Relaxed structures from a DFT study of the reaction La-O + HCl → La-Cl + H-O of one molecule with one La-O bond in amorphous La2Si2O7

They can include metastable forms, forms that only their symmetry keeps from distorting, and reference structures, such as a clean host or a free molecule. Many lattices were held, and may come from another functional. Learned potentials proposed many of the starting structures, and made any amorphous part.

A cell of the film after the reaction (1 Cl, 1 H, 20 La, 70 O and 20 Si atoms), relaxed in r2SCAN+rVV10:
112
Lattice="11.6534 -0.298 -0.0912 -0.302 11.5676 0.1782 -0.0929 0.1776 11.7196" pbc="T T T"
O 10.622 2.748 0.059
La 6.711 5.551 0.126
Si 11.405 6.043 0.067
O 4.913 3.614 0.325
O 0.755 5.025 0.258
O 1.447 2.439 0.546
O 0.455 7.769 0.527
La 8.337 1.985 0.665
La 9.446 8.698 0.682
Si 0.336 3.552 0.868
O 9.95 11.144 1.07
O 10.364 5.872 1.348
O 5.251 7.608 1.308
La 2.761 7.284 1.542
O 6.154 1.449 1.605
Si 5.53 2.927 1.642
O 7.266 9.233 1.561
O 3.709 11.058 1.597
O 6.839 3.874 1.907
O 7.524 6.651 2.191
Si 6.526 7.959 2.279
Si 10.054 -0.056 2.468
O 0.209 3.836 2.501
O 3.299 5.326 2.46
O 8.497 0.33 2.65
O 11.068 1.177 2.837
Si 10.813 6.42 2.839
O 4.533 2.97 2.948
O 9.212 3.017 2.873
O 10.176 7.91 2.934
O 2.813 9.081 3.117
Si 3.107 10.684 3.053
O 1.616 11.348 3.21
Si 10.727 2.712 3.272
O 0.761 6.901 3.268
Si 4.006 4.429 3.573
O 10.257 10.341 3.613
La 7.919 4.801 3.713
O 10.27 5.38 3.933
O 6.297 8.3 3.856
La 6.506 0.75 3.988
La 0.574 9.383 4.107
O 5.296 5.173 4.235
O 4.003 11.338 4.221
La 2.002 1.54 4.566
O 2.875 3.904 4.643
La 8.634 9.017 4.62
O 11.219 2.8 4.82
La 0.863 5.167 5.088
O 8.479 -0.076 5.36
O 7.051 2.608 5.422
O 8.151 6.764 5.526
La 5.595 6.991 5.69
O 10.662 8.474 5.739
O 1.028 10.953 5.95
O 3.58 1.557 6.145
O 8.728 4.363 6.097
O 3.645 8.62 6.208
O 5.855 10.862 6.227
O 3.412 6.053 6.336
O 1.24 7.513 6.315
La 9.718 1.572 6.578
Si 9.022 5.9 6.595
O 10.685 6.016 6.551
Si 7.327 3.592 6.7
Si 11.365 7.503 6.79
Si 7.352 10.799 6.786
O 0.761 1.542 6.903
O 6.172 4.7 6.903
Si 2.802 7.44 6.865
O 8.045 9.351 6.922
La 3.634 10.923 6.969
La 3.97 3.68 7.055
O 1.556 3.982 7.108
Si 0.367 11.432 7.389
O 10.448 11.074 7.645
O 7.926 0.199 7.908
Si 0.772 2.854 7.939
O 7.999 2.885 7.967
O 10.877 2.979 8.045
O 8.663 6.161 8.132
O 11.327 7.995 8.285
Cl 5.948 8.274 8.272
O 2.795 7.523 8.505
O 1.402 10.891 8.509
O 4.62 2.295 8.947
La 9.008 8.499 9.002
O 4.761 11.099 9.03
O 3.266 4.955 9.209
O 1.319 2.333 9.355
La 9.472 4.214 9.53
H 5.422 6.958 9.45
Si 7.999 0.319 9.55
Si 5.11 0.927 9.628
Si 3.265 6.47 9.711
O 9.21 1.242 10.062
O 6.652 1.009 10.243
O 4.848 6.757 10.243
La 1.079 9.088 10.164
O 7.767 10.362 10.263
O 10.475 6.26 10.433
O 10.55 9.624 10.54
La 3.034 3.166 10.746
La 11.458 0.543 10.755
O 4.051 0.795 10.906
O 2.376 6.935 10.93
O 7.696 7.733 10.97
O 7.892 4.06 11.076
La 5.817 9.289 11.082
O 3.416 9.622 11.273
O 1.406 11.174 11.63
Si 2.995 11.09 11.828

A cell of the film after the gas was taken out (20 La, 70 O and 20 Si atoms), relaxed in r2SCAN+rVV10:
110
Lattice="11.6534 -0.298 -0.0912 -0.302 11.5676 0.1782 -0.0929 0.1776 11.7196" pbc="T T T"
O 10.632 2.778 0.047
Si 11.478 6.027 0.049
Si 3.078 10.943 0.21
O 4.853 3.727 0.291
O 0.831 5.014 0.271
O 1.457 2.421 0.52
O 0.594 7.72 0.476
La 9.322 8.665 0.637
La 8.323 2.054 0.655
Si 0.361 3.546 0.854
O 9.938 11.054 1.126
O 10.406 5.95 1.309
O 5.24 7.446 1.296
O 7.123 9.221 1.455
O 6.134 1.581 1.613
Si 5.532 3.074 1.598
La 2.805 7.322 1.594
O 3.632 11.221 1.702
O 6.868 3.999 1.764
O 7.621 6.695 2.016
Si 6.519 7.902 2.218
Si 10.012 -0.055 2.496
O 0.232 3.847 2.487
O 8.456 0.347 2.675
O 11.017 1.21 2.758
O 9.211 3.067 2.845
Si 10.785 6.498 2.818
O 4.548 3.177 2.895
O 10.115 7.979 2.923
O 3.021 5.497 2.969
Si 3.019 10.784 3.13
Si 10.723 2.738 3.249
O 2.774 9.174 3.164
O 0.717 7.028 3.258
O 1.516 11.414 3.295
La 7.927 4.892 3.604
Si 4.044 4.516 3.722
O 6.354 8.184 3.828
O 10.202 10.433 3.759
O 10.281 5.414 3.882
La 6.44 0.758 3.967
La 0.508 9.421 4.115
O 5.382 5.281 4.244
O 3.898 11.445 4.309
La 1.892 1.57 4.702
La 8.602 9.015 4.679
O 11.256 2.8 4.784
O 3.05 3.795 4.814
La 1.033 5.196 4.904
O 7.082 2.579 5.356
O 8.234 6.753 5.492
O 8.045 11.241 5.613
La 5.72 6.993 5.849
O 10.62 8.432 5.804
O 8.755 4.347 6.027
O 1.005 10.874 6.043
O 3.379 1.53 6.34
O 1.333 7.589 6.256
O 5.658 11.164 6.332
O 3.46 6.055 6.355
O 3.858 8.595 6.421
Si 9.134 5.864 6.522
O 10.805 5.958 6.49
La 9.626 1.469 6.569
Si 7.359 3.579 6.625
O 0.564 1.45 6.946
O 6.201 4.677 6.862
Si 2.862 7.437 6.912
Si -0.207 7.755 6.866
Si 7.095 10.731 6.864
O 1.528 3.906 7.047
La 3.967 3.667 7.139
O 7.373 9.141 7.056
La 3.491 10.951 7.068
Si 0.254 11.338 7.437
O 10.324 10.853 7.597
O 7.907 0.101 7.947
Si 0.694 2.832 7.898
O 8.008 2.83 7.883
O 10.795 2.956 7.962
O 8.757 6.175 8.051
O -0.225 8.237 8.367
O 2.736 7.49 8.542
O 1.273 10.92 8.62
O 4.622 2.169 8.94
La 9.125 8.557 8.923
O 4.756 10.954 9.147
O 3.541 5.009 9.245
O 1.248 2.38 9.339
La 9.514 4.23 9.48
Si 8.004 0.249 9.592
Si 5.112 0.835 9.681
Si 3.565 6.567 9.706
O 5.099 7.103 9.87
O 9.225 1.173 10.073
La 1.141 9.038 10.196
O 6.658 0.95 10.272
O 7.767 10.287 10.28
O 10.589 6.2 10.393
O 10.566 9.562 10.526
La 3.029 3.192 10.689
La 11.477 0.517 10.825
O 7.814 7.697 10.807
O 4.04 0.785 10.946
La 5.739 9.169 10.923
O 7.873 4.037 10.951
O 2.713 6.898 11.017
O 3.431 9.634 11.461
La 6.591 5.782 11.581
O 1.399 11.156 11.678
